orthorhombic CaAg6Au6 (space group Immm, no. 71) was studied in r2SCAN, where its Ag 4d PDOS per atom integrated over occupied states equals 9.9, its centroid of the occupied Ag 4d PDOS (EF = 0) equals -4.64 eV, its Au 5d PDOS per atom integrated over occupied states equals 9.8 and its centroid of the occupied Au 5d PDOS (EF = 0) equals -4.56 eV.
hexagonal Mg5Zn3 (space group P6_3/mcm, no. 193) was studied in r2SCAN, where its Zn 3d PDOS per atom integrated over occupied states equals 10 and its centroid of the occupied Zn 3d PDOS (EF = 0) equals -7.67 eV.
Within r2SCAN, monoclinic Li5CuTe3 (space group C2/c, no. 15) is found to have a Cu 3d PDOS per atom integrated over occupied states of 9.9, a centroid of the occupied Cu 3d PDOS (E_VBM = 0) of -1.41 eV, a Te 5s PDOS per atom integrated over occupied states of 1.7, a centroid of the occupied Te 5s PDOS (E_VBM = 0) of -10.77 eV, a Te 5p PDOS per atom integrated over occupied states of 5.3 and a centroid of the occupied Te 5p PDOS (E_VBM = 0) of -2.35 eV.
Within r²SCAN+rVV10, monoclinic Cs2CoAt4 (space group P2_1/m, no. 11) is found to have a Cs 5p PDOS per atom integrated over occupied states of 6.0, a centroid of the occupied Cs 5p PDOS (E_VBM = 0) of -7.99 eV, a Co 3d PDOS per atom integrated over occupied states of 7.5, a centroid of the occupied Co 3d PDOS (E_VBM = 0) of -2.21 eV, an At 6p PDOS per atom integrated over occupied states of 5.5 and a centroid of the occupied At 6p PDOS (E_VBM = 0) of -1.47 eV.
Within r2SCAN, monoclinic Sr2Ir2Zn3 (space group C2/m, no. 12) is found to have an Ir 5d PDOS per atom integrated over occupied states of 8.7, a centroid of the occupied Ir 5d PDOS (EF = 0) of -2.16 eV, a Zn 3d PDOS per atom integrated over occupied states of 10 and a centroid of the occupied Zn 3d PDOS (EF = 0) of -7.23 eV.
Within r2SCAN, tetragonal LaZn2Sn2 (space group I4/mmm, no. 139) is found to have a La 5d PDOS per atom integrated over occupied states of 2.3, a centroid of the occupied La 5d PDOS (EF = 0) of -2.38 eV, a La 4f PDOS per atom integrated over occupied states of 0.2, a centroid of the occupied La 4f PDOS (EF = 0) of -1.20 eV, a Zn 3d PDOS per atom integrated over occupied states of 10 and a centroid of the occupied Zn 3d PDOS (EF = 0) of -7.96 eV.
defect chalcopyrite CdAl2S4 was studied in r2SCAN, where its Cd 4d PDOS per atom integrated over occupied states equals 10, its centroid of the occupied Cd 4d PDOS (E_VBM = 0) equals -7.26 eV, its Al 3p PDOS per atom integrated over occupied states equals 1.6, its S 3p PDOS per atom integrated over occupied states equals 4.9 and its centroid of the occupied S 3p PDOS (E_VBM = 0) equals -1.81 eV.
Within r²SCAN+U, orthorhombic PbCuHgO4 (space group Imma, no. 74) is found to have a Pb 6s PDOS per atom integrated over occupied states of 1.0, a centroid of the occupied Pb 6s PDOS (EF = 0) of -7.30 eV, a Pb 6p PDOS per atom integrated over occupied states of 0.9, a centroid of the occupied Pb 6p PDOS (EF = 0) of -3.73 eV, a Cu 3d PDOS per atom integrated over occupied states of 9.2 and a centroid of the occupied Cu 3d PDOS (EF = 0) of -3.25 eV.
Within r²SCAN+U, triclinic Ba2Cu(AsO4)2 (space group P-1, no. 2) is found to have an As 4p PDOS per atom integrated over occupied states of 1.2, a centroid of the occupied As 4p PDOS (E_VBM = 0) of -4.47 eV, an O 2p PDOS per atom integrated over occupied states of 5.1 and a centroid of the occupied O 2p PDOS (E_VBM = 0) of -2.27 eV.
Within r2SCAN, orthorhombic Ag3InGa2 (space group Pmmn, no. 59) is found to have an Ag 4d PDOS per atom integrated over occupied states of 9.8, a centroid of the occupied Ag 4d PDOS (EF = 0) of -5.41 eV, an In 5s PDOS per atom integrated over occupied states of 1.2, a centroid of the occupied In 5s PDOS (EF = 0) of -5.69 eV, an In 5p PDOS per atom integrated over occupied states of 2.2 and a centroid of the occupied In 5p PDOS (EF = 0) of -4.02 eV.
Within r2SCAN, monoclinic Ag2Cr2VS6 (space group C2/m, no. 12) is found to have an Ag 4d PDOS per atom integrated over occupied states of 9.8, a centroid of the occupied Ag 4d PDOS (E_VBM = 0) of -3.56 eV, a Cr 3d PDOS per atom integrated over occupied states of 4.7, a centroid of the occupied Cr 3d PDOS (E_VBM = 0) of -2.22 eV, a V 3d PDOS per atom integrated over occupied states of 3.6 and a centroid of the occupied V 3d PDOS (E_VBM = 0) of -2.36 eV.
Within r²SCAN+U+rVV10, monoclinic Rb2CoI4 (space group P2_1/m, no. 11) is found to have a Rb 4p PDOS per atom integrated over occupied states of 6.0, a centroid of the occupied Rb 4p PDOS (E_VBM = 0) of -9.97 eV, a Co 3d PDOS per atom integrated over occupied states of 7.4, a centroid of the occupied Co 3d PDOS (E_VBM = 0) of -3.51 eV, an I 5p PDOS per atom integrated over occupied states of 5.6 and a centroid of the occupied I 5p PDOS (E_VBM = 0) of -1.18 eV.
Within r2SCAN, trigonal TlAs2O6 (space group P-31m, no. 162) is found to have a Tl 6s PDOS per atom integrated over occupied states of 1.3, a centroid of the occupied Tl 6s PDOS (E_VBM = 0) of -2.78 eV, a Tl 6p PDOS per atom integrated over occupied states of 0.6, a centroid of the occupied Tl 6p PDOS (E_VBM = 0) of -3.64 eV, an As 4s PDOS per atom integrated over occupied states of 0.7 and a centroid of the occupied As 4s PDOS (E_VBM = 0) of -9.92 eV.
Within r2SCAN, orthorhombic MgZn14Ga (space group Amm2, no. 38) is found to have a Zn 3d PDOS per atom integrated over occupied states of 10, a centroid of the occupied Zn 3d PDOS (EF = 0) of -7.98 eV, a Ga 4s PDOS per atom integrated over occupied states of 1.7, a centroid of the occupied Ga 4s PDOS (EF = 0) of -6.79 eV, a Ga 4p PDOS per atom integrated over occupied states of 3.5 and a centroid of the occupied Ga 4p PDOS (EF = 0) of -3.92 eV.
rhombohedral Pb2MgTeO6 (space group R-3, no. 148) was studied in r2SCAN, where its Te 5p PDOS per atom integrated over occupied states equals 1.2, its centroid of the occupied Te 5p PDOS (E_VBM = 0) equals -5.54 eV, its O 2p PDOS per atom integrated over occupied states equals 5.1 and its centroid of the occupied O 2p PDOS (E_VBM = 0) equals -2.43 eV.
tetragonal LaRhPtP2 (space group P4/nmm, no. 129) was studied in r2SCAN, where its La 5d PDOS per atom integrated over occupied states equals 2.2, its centroid of the occupied La 5d PDOS (EF = 0) equals -3.22 eV, its La 4f PDOS per atom integrated over occupied states equals 0.2, its centroid of the occupied La 4f PDOS (EF = 0) equals -2.21 eV, its Rh 4d PDOS per atom integrated over occupied states equals 8.3 and its centroid of the occupied Rh 4d PDOS (EF = 0) equals -3.01 eV.
Within r2SCAN, tetragonal Pd14ZnBi (space group P4/mmm, no. 123) is found to have a Pd 4d PDOS per atom integrated over occupied states of 9.3, a centroid of the occupied Pd 4d PDOS (EF = 0) of -2.48 eV, a Zn 3d PDOS per atom integrated over occupied states of 10, a centroid of the occupied Zn 3d PDOS (EF = 0) of -6.94 eV, a Bi 6s PDOS per atom integrated over occupied states of 1.6 and a centroid of the occupied Bi 6s PDOS (EF = 0) of -11.74 eV.
Within r2SCAN, CeCuAsH (space group P-3m1) is found to have a Ce 5d PDOS per atom integrated over occupied states of 2.1, a Ce 4f PDOS per atom integrated over occupied states of 1.2, a centroid of the occupied Ce 4f PDOS (EF = 0) of -0.35 eV, a Cu 3d PDOS per atom integrated over occupied states of 9.7, a centroid of the occupied Cu 3d PDOS (EF = 0) of -3.47 eV and an As 4s PDOS per atom integrated over occupied states of 1.5.
Within r²SCAN+rVV10, tetragonal Sr2Ge2Bi (space group P4/mbm, no. 127) is found to have a Ge 4s PDOS per atom integrated over occupied states of 1.6, a centroid of the occupied Ge 4s PDOS (EF = 0) of -8.09 eV, a Ge 4p PDOS per atom integrated over occupied states of 3.4, a centroid of the occupied Ge 4p PDOS (EF = 0) of -2.03 eV, a Bi 6s PDOS per atom integrated over occupied states of 1.9 and a centroid of the occupied Bi 6s PDOS (EF = 0) of -10.92 eV.
rhombohedral BaIr2Cu (space group R3m, no. 160) was studied in r2SCAN, where its Ba 5p PDOS per atom integrated over occupied states equals 6.0, its centroid of the occupied Ba 5p PDOS (EF = 0) equals -13.67 eV, its Ir 5d PDOS per atom integrated over occupied states equals 8.1, its centroid of the occupied Ir 5d PDOS (EF = 0) equals -3.03 eV, its Cu 3d PDOS per atom integrated over occupied states equals 9.7 and its centroid of the occupied Cu 3d PDOS (EF = 0) equals -2.98 eV.
Within r²SCAN+U, Rb2Cu3FeF12 (space group P1) is found to have a F 2p PDOS per atom integrated over occupied states of 5.7 and a centroid of the occupied F 2p PDOS (E_VBM = 0) of -3.21 eV.
Within r2SCAN, orthorhombic Zr3Ag (space group Imm2, no. 44) is found to have a Zr 4d PDOS per atom integrated over occupied states of 3.1, a centroid of the occupied Zr 4d PDOS (EF = 0) of -1.36 eV, an Ag 4d PDOS per atom integrated over occupied states of 9.7 and a centroid of the occupied Ag 4d PDOS (EF = 0) of -5.36 eV.
Within r²SCAN+rVV10, monoclinic Ca2CeThP4 (space group P2/m, no. 10) is found to have a Ce 5d PDOS per atom integrated over occupied states of 2.3, a Ce 4f PDOS per atom integrated over occupied states of 1.0, a centroid of the occupied Ce 4f PDOS (E_VBM = 0) of -0.55 eV, a Th 6d PDOS per atom integrated over occupied states of 2.5, a Th 5f PDOS per atom integrated over occupied states of 0.6 and a centroid of the occupied Th 5f PDOS (E_VBM = 0) of -0.85 eV.
Within r2SCAN, orthorhombic Y2Ni5Ga4 (space group Fmmm, no. 69) is found to have an Y 4d PDOS per atom integrated over occupied states of 2.0, a centroid of the occupied Y 4d PDOS (EF = 0) of -2.70 eV, a Ni 3d PDOS per atom integrated over occupied states of 8.9, a centroid of the occupied Ni 3d PDOS (EF = 0) of -2.10 eV, a Ga 4s PDOS per atom integrated over occupied states of 1.2 and a centroid of the occupied Ga 4s PDOS (EF = 0) of -7.11 eV.
Within r²SCAN+U, triclinic Li2CoW2O8 (space group P-1, no. 2) is found to have a Co 3d PDOS per atom integrated over occupied states of 7.1, a centroid of the occupied Co 3d PDOS (E_VBM = 0) of -2.33 eV, a W 5d PDOS per atom integrated over occupied states of 3.0, a centroid of the occupied W 5d PDOS (E_VBM = 0) of -4.69 eV, an O 2p PDOS per atom integrated over occupied states of 4.9 and a centroid of the occupied O 2p PDOS (E_VBM = 0) of -3.10 eV.
Within r²SCAN+U, orthorhombic AgNiAuO4 (space group Imma, no. 74) is found to have an Ag 4d PDOS per atom integrated over occupied states of 9.7, a centroid of the occupied Ag 4d PDOS (EF = 0) of -2.46 eV, a Ni 3d PDOS per atom integrated over occupied states of 8.2, a centroid of the occupied Ni 3d PDOS (EF = 0) of -3.20 eV, an Au 5d PDOS per atom integrated over occupied states of 8.4 and a centroid of the occupied Au 5d PDOS (EF = 0) of -5.99 eV.
Within r2SCAN, cubic Ba2InHfO6 (space group Fm-3m, no. 225) is found to have a Ba 5p PDOS per atom integrated over occupied states of 5.9, a centroid of the occupied Ba 5p PDOS (EF = 0) of -10.50 eV, an In 5s PDOS per atom integrated over occupied states of 0.5, a centroid of the occupied In 5s PDOS (EF = 0) of -4.92 eV, an In 5p PDOS per atom integrated over occupied states of 0.7 and a centroid of the occupied In 5p PDOS (EF = 0) of -3.01 eV.
Within r2SCAN, tetragonal Sc2Au2In (space group P4/mbm, no. 127) is found to have a Sc 3d PDOS per atom integrated over occupied states of 1.9, a centroid of the occupied Sc 3d PDOS (EF = 0) of -2.33 eV, an Au 5d PDOS per atom integrated over occupied states of 9.5, a centroid of the occupied Au 5d PDOS (EF = 0) of -5.35 eV, an In 5s PDOS per atom integrated over occupied states of 1.3 and a centroid of the occupied In 5s PDOS (EF = 0) of -5.77 eV.
Within r2SCAN, In2Ga17 (space group R-3m) is found to have a Ga 4p PDOS per atom integrated over occupied states of 1.9 and a centroid of the occupied Ga 4p PDOS (EF = 0) of -4.01 eV.
Li2ZnCoF6 (space group R3) was studied in r²SCAN+U, where its Zn 3d PDOS per atom integrated over occupied states equals 10, its centroid of the occupied Zn 3d PDOS (E_VBM = 0) equals -4.08 eV, its Co 3d PDOS per atom integrated over occupied states equals 7.1, its centroid of the occupied Co 3d PDOS (E_VBM = 0) equals -2.07 eV, its F 2p PDOS per atom integrated over occupied states equals 5.8 and its centroid of the occupied F 2p PDOS (E_VBM = 0) equals -3.87 eV.
Within r2SCAN, orthorhombic CsEr2Cu3Se5 (space group Cmcm, no. 63) is found to have a Cs 5p PDOS per atom integrated over occupied states of 6.0, a centroid of the occupied Cs 5p PDOS (E_VBM = 0) of -8.65 eV, an Er 5d PDOS per atom integrated over occupied states of 2.0, a Cu 3d PDOS per atom integrated over occupied states of 9.8, a centroid of the occupied Cu 3d PDOS (E_VBM = 0) of -1.93 eV and a Se 4p PDOS per atom integrated over occupied states of 4.8.
Tl3(SeO4)2 (space group R-3m) was studied in r²SCAN+rVV10, where its Tl 6s PDOS per atom integrated over occupied states equals 1.7, its centroid of the occupied Tl 6s PDOS (EF = 0) equals -3.44 eV, its Tl 6p PDOS per atom integrated over occupied states equals 0.6, its centroid of the occupied Tl 6p PDOS (EF = 0) equals -4.57 eV, its Se 4p PDOS per atom integrated over occupied states equals 1.4 and its centroid of the occupied Se 4p PDOS (EF = 0) equals -6.77 eV.